Task: estimate the DFT (PBEsol) result for hexagonal Na3Sb [P63/mmc, No. 194] (remark: without LO-TO splitting).
Answer: maximum zone-center phonon frequency (no LO-TO splitting) 204 1/cm

Q: What does r2SCAN meta-GGA give for LiZnGe [P63mc] (remark: without LO-TO splitting)?
A: The maximum zone-center phonon frequency (no LO-TO splitting) is 295 1/cm.

Q: What does DFT (PBE) give for tetragonal PdO [P42/mmc] (at 15 GPa) (remark: without LO-TO splitting)?
A: The maximum zone-center phonon frequency (no LO-TO splitting) is 617 1/cm.
Experiment gives PdO (P42/mmc) at ambient pressure a highest zone-centre phonon of 651 cm⁻¹ (B1g, highest of Raman-active modes only, Raman scattering).

Q: What does DFT (PBEsol) give for Al4AsPSb2 [I-42m, No. 121] (remark: without LO-TO splitting)?
A: The maximum zone-center phonon frequency (no LO-TO splitting) is 378 1/cm.